Computed values

PBEsol predicts that wurtzite AlP has a mean atomic volume of 20.5 A^3/atom.
optB88-vdW gives ordered KTa0.5Nb0.5O3 (P4mm) a CBM effective mass of 0.41 m_e.